Calculated properties

According to r2SCAN+rVV10, a (011) slab of AlGaI₃Tl (P2₁/m) has a γ_surf of 0.2 J/m^2.
According to HSE06+D3, BiS₃Sb (Pnma) has a mean atomic volume of 23 A^3/atom.
According to r²SCAN, GeNb₂ (Cmce) has a magnetic moment of 0.0 Bohr magnetons per atom.
According to HSE, Al₆Be₆C₃S₄Se₅ (P4̄m2) has a calculated VBM–CBM gap of 2.0 eV.
According to G0W0 with spin-orbit coupling, S₄Se₂SiW₂ (P3̄m1) has a calculated VBM–CBM gap of 1.4 eV.
At the r2SCAN+rVV10 level, BaS₄SnSr₂ (Cm) shows a shear modulus μ of 21 GPa and a modulus of elasticity in tension of 55 GPa.
According to r²SCAN, Ge₃Mg₂Sr₂ (Cmcm) has a ρ0λ of 68.3 10⁻¹⁶ Ω m², a minimum ρλ over the transport axes of 40.6 10⁻¹⁶ Ω m², a (ρλ)_max (worst axis) of 127.5 10⁻¹⁶ Ω m² and a current spin polarisation (positive for majority spin) of 0.00 %.
At the r²SCAN level, GaNOZn (Pmc2₁) shows a heat of formation of -1.1 eV atom⁻¹.
At the r2SCAN+rVV10 level, the (0001) surface of Ag3Au3Ta2Te8 (R3m) (remark: may be polar) shows a γ_surf of 0.6 J/m^2.
At the r²SCAN level, Ag₂BeGeSe₄ (I4̄) shows a crystal density of 5.53 g/cm3, a decomposition energy (negative if stable) of 7 meV atom⁻¹ and an atomization energy per atom of 3.35 eV atom⁻¹.
According to r²SCAN, CdGe₆Te₇ (R3) has a crystal density of 6.06 g/cm3, a decomposition energy (negative if stable) of 63 meV atom⁻¹ and an atomization energy per atom of 2.95 eV atom⁻¹.
According to r²SCAN, TlBr3 (Cccm) (temperature: 300) has a phonon thermal conductivity κph in the direction where it is highest, from the Boltzmann equation with r2SCAN at 300 K of 0.50 W/(m·K), a Tr(κL)/3 of the isotopically pure material at 300 K (BTE, r2SCAN functional) of 0.40 W/(m·K), a τ_4ph⁻¹/τ_tot⁻¹ for heat-carrying modes (r2SCAN-BTE, T = 300 K) of 20.5 %, a mean free path above which phonons carry half of the heat at 300 K (Boltzmann transport, r²SCAN) of 9.1 nm, a κph,a (300 K, r2SCAN BTE) of 0.30 W/(m·K) and a lattice contribution to the thermal conductivity along b at 300 K (Boltzmann transport, r2SCAN meta-GGA) of 0.41 W/(m·K).